SCAN gives Al2Li2Te3Se in C2, no. 5 a formation energy referenced to the I-42d phases of LiAlSe2 and LiAlTe2 of 8.957 meV atom⁻¹.